Calculated properties

Compound & Space group & Case & Theory & Result \\
\hline
TaWCo3Al3 & Pmm2 & - & rVV10 & net magnetic moment 0.24 μB/atom \\
Cr4 Ga1 & I4/m, No. 87 & - & GGA-PBEsol & formation energy 0.14 eV/atom \\
gamma-Bi$_2$Sn$_2$O$_7$ & - & -1% uniaxial deformation along [110] & M08-SO & calculated smallest direct gap 6.637 eV; median energy of the optical transitions 10.37 eV \\
Li1 Na1 O2 Zn1 & P3m1, No. 156 & -3.6% uniaxial deformation along [0001] & vdW-DF & calculated smallest direct gap 1.750 eV \\
Au1 Cu1 Sn1 & I4/mmm, No. 139 & ε$_{biax}$ = +3% in the (001) plane & HSE & volume 18.9 Å³/atom \\
Cd2 Ru1 Zn4 & I4/mmm, No. 139 & - & HSE & formation energy -0.04 eV/atom \\
Al6 Cu1 Ru2 & C2/c, No. 15 & -1.5% uniaxial deformation along [010] & LDA & calculated band gap 0.00 eV \\
N1 V2 Zr1 & Cmmm, No. 65 & P = 10 GPa & MGGAC & density of states within about 0.2 eV of the Fermi level 0.814 states/eV per atom; mean Fermi velocity 2.341 10⁵ m/s \\